Computed values

KTaO3 with the perovskite structure, (111) film at 0% biaxial strain, space group Pm-3m, pseudocubic axes a ≤ b ≤ c
functional: PBEsol on r2SCAN+rVV10 geometries
remark: not checked against measurements
mean Born effective charge of K along a: 1.15 e
mean Born effective charge of K along b: 1.15 e
mean Born effective charge of K along c: 1.15 e
mean Born effective charge of Ta along a: 8.75 e
mean Born effective charge of Ta along b: 8.75 e
mean Born effective charge of Ta along c: 8.75 e